formula, symmetry, method, formation energy from the elements [eV/atom], experiment
MnHfO3, R3c, r2SCAN+U, -3.11, -
V3Ni10Al, C2/m, r²SCAN, -0.26, -
Cs2Rb2PdTe2Cl2, Pbam, rev-vdW-DF2, -1.39, -
Co3Ir, P2_1/m, r²SCAN, 0.04, -
Lu5CdSc5SiO18, P1, r2SCAN0, -3.62, -
MgSn(BO3)2, R-3, HSE, -2.38, -
AgCO2, P2_1/c, r2SCAN+rVV10, -0.86, formation enthalpy -669 kJ/mol for Ag2C2O4
Cd4TeSe3, I-42m, HSE, -0.71, -
Ba3PbSe4, Pm-3m, r2SCAN+rVV10, -1.94, -
Tl3YO6, Ia-3, HSE, -1.34, -
Nb3S4, Pnnm, r2SCAN+rVV10, -1.28, -
cubic Bi2Sn2O7, -, HSE, -1.42, -
LaAl3O6, C2/c, HSE, -3.21, -
MnZn5In11AlSn6Sb24, P1, r2SCAN+rVV10, -0.13, -
Mg2ScSbN4, P2/c, r2SCAN+rVV10, -0.98, -
NaGeS2, P-1, HSE, -0.79, -
chalcopyrite AgGaS2, -, r2SCAN+rVV10, -0.62, "formation enthalpy -302.8 kJ/mol (298 K, EMF)"
SrNiGa2Ge, I4mm, r²SCAN, -0.50, -
Ca2SnTe3, P-3m1, HSE06+D3, -1.36, -
Nb3C2O2, R-3m, r²SCAN, -1.45, -
ThHf2N3, P-3m1, r²SCAN, -1.84, -
Co2Th3N5, Immm, r2SCAN+rVV10, -1.35, -
AlTa2O6, P4_2/mnm, r²SCAN, -3.07, -
AlMoO4, C2/m, r²SCAN, -2.61, -